Simulation summary

formula; case; method; remark; result
uncovered (-111) face of HfO2 in the monoclinic phase; one impact of a neutral 25 eV He atom, normal incidence, impact line 0.80 Å from an O atom 1.2 Å below the top and 1.59 Å from a Hf atom 1.2 Å below the top, slab at 0 K; r2SCAN molecular dynamics; "the total energy wasn't well conserved; one trajectory, not a mean"; "largest recoil energy imparted to any one oxygen atom of the target 3.18 eV; largest recoil energy imparted to any one hafnium atom of the target 0.79 eV"
initially bare TiN(100), after 5.6 exchanges per nm² of N for O; one impact of a neutral 25 eV Ar atom, incident along the normal, on a line that passes 1.02 Å from O at the top and 1.35 Å from Ti 0.2 Å below the top, slab at 0 K; r2SCAN molecular dynamics; one trajectory, not a mean; largest recoil energy imparted to any one oxygen atom of the target 5.08 eV